{"compound": "FeScNa2F7", "space_group": "Imma", "method": "PBE+U", "formation energy per atom [eV/atom]": -3.37}
{"compound": "Li3Sb", "space_group": "P4/mmm", "method": "DFT (PBEsol)", "formation energy per atom [eV/atom]": -0.46}
{"compound": "PtS2", "space_group": "P63/mmc", "experiment": "PtS2 (P-3m1): formation enthalpy = -108.8 kJ/mol", "method": "DFT-LDA", "formation energy per atom [eV/atom]": 0.00}
{"compound": "ordered CdS0.6Se0.4", "space_group": "I-4m2", "method": "DFT (PBEsol)", "formation energy per atom [eV/atom]": -0.61}
{"compound": "Cd3Mg3S5Se", "space_group": "P3m1", "method": "DFT (PBEsol)", "formation energy per atom [eV/atom]": -1.01}
{"compound": "Nb3Ba2KO9", "space_group": "P-3m1", "method": "DFT (PBEsol)", "formation energy per atom [eV/atom]": -2.92}
{"compound": "TaSiGe2", "space_group": "P3m1", "method": "DFT (PBE)", "formation energy per atom [eV/atom]": 0.58}
{"compound": "ScLaB2O6", "space_group": "R-3", "method": "DFT (r2SCAN)", "formation energy per atom [eV/atom]": -3.34}
{"compound": "Ta3CN2", "space_group": "Imm2", "method": "DFT (PBEsol)", "formation energy per atom [eV/atom]": -1.01}
{"compound": "Pb2InVO6", "space_group": "Pmm2", "method": "rev-vdW-DF2", "formation energy per atom [eV/atom]": -1.84}
{"compound": "InAu4Sb", "space_group": "F-43m", "method": "DFT (PBE)", "formation energy per atom [eV/atom]": -0.01}
{"compound": "PtMoSi", "space_group": "F-43m", "method": "PET-OMat-S (machine-learned potential)", "formation energy per atom [eV/atom]": 0.07}
{"compound": "ZrTiS4", "space_group": "P4/nbm", "system": "started as Pban", "method": "r2SCAN+rVV10", "formation energy per atom [eV/atom]": -1.50}
{"compound": "BaZnF4", "space_group": "Cmc21", "method": "DFT (PBEsol)", "formation energy per atom [eV/atom]": -3.11}
{"compound": "RhCu3", "space_group": "R-3m", "method": "DFT (PBE)", "formation energy per atom [eV/atom]": 0.03}
{"compound": "ordered W0.5Mo0.5O3", "space_group": "Pmm2", "method": "DFT (r2SCAN)", "remark": "doubtful: it includes the strain energy of another functional's geometry", "formation energy per atom [eV/atom]": -2.18}
{"compound": "BiNaSe2", "space_group": "R-3m", "method": "MACE-MPA-0 (machine-learned potential)", "formation energy per atom [eV/atom]": -0.75}
{"compound": "Ti3HfSi3Ge", "space_group": "Pm", "method": "PET-OMAD-S (machine-learned potential)", "formation energy per atom [eV/atom]": -0.80}
{"compound": "L12 Pt3Mn", "method": "PET-OMat-S (machine-learned potential)", "formation energy per atom [eV/atom]": -0.37}
{"compound": "Ni2Pt2GeSi3", "space_group": "Pm", "method": "optB86b-vdW", "remark": "doubtful: it includes the strain energy of another functional's geometry", "formation energy per atom [eV/atom]": -0.51}
{"compound": "NbBiCa2O6", "space_group": "Pmm2", "method": "SevenNet-l3i5 (machine-learned potential)", "formation energy per atom [eV/atom]": -2.30}
{"compound": "Ni2Pd3CoSi3", "space_group": "I-4m2", "method": "AM05", "remark": "doubtful: it includes the strain energy of another functional's geometry", "formation energy per atom [eV/atom]": -0.14}
{"compound": "NbZr2CN2", "space_group": "Cm", "system": "Cm ordering, 44% unlike pairs", "method": "DFT (r2SCAN)", "formation energy per atom [eV/atom]": -1.10}
{"compound": "Zn2MgO3", "space_group": "Cm", "system": "Cm ordering, 50% unlike pairs", "method": "MACE-MPA-0+D3(BJ) (machine-learned potential)", "formation energy per atom [eV/atom]": -2.00}
{"compound": "FeO", "space_group": "Fm-3m", "system": "NaCl-type starting structure", "experiment": "formation enthalpy = -272 kJ/mol (wüstite, 298.15 K, actual composition about Fe0.95O)", "method": "DFT (r2SCAN)", "remark": "doubtful: it includes the strain energy of another functional's geometry", "formation energy per atom [eV/atom]": -1.26}
{"compound": "WO3", "space_group": "P21/c", "experiment": "WO3 (monoclinic, P21/c): formation enthalpy = -842.7 kJ/mol (298 K)", "method": "DFT (r2SCAN)", "remark": "doubtful: it includes the strain energy of another functional's geometry", "formation energy per atom [eV/atom]": -2.27}
{"compound": "TaGeSi", "space_group": "P4/mmm", "method": "DFT (PBEsol)", "formation energy per atom [eV/atom]": -0.38}
{"compound": "ordered Cd0.25Mg0.75O", "space_group": "P3m1", "method": "DFT (PBE)", "formation energy per atom [eV/atom]": -2.18}
{"compound": "Sn3MgO4", "space_group": "P4mm", "method": "rVV10", "formation energy per atom [eV/atom]": -1.67}
{"compound": "NiCd3S4", "space_group": "Amm2", "method": "PET-OMat-S (machine-learned potential)", "formation energy per atom [eV/atom]": -0.45}
{"compound": "KInSTe", "space_group": "Pmm2", "method": "DFT (PBEsol)", "formation energy per atom [eV/atom]": -0.67}
{"compound": "ordered GaP0.25As0.75", "space_group": "P3m1", "method": "DFT (PBE)", "formation energy per atom [eV/atom]": -0.35}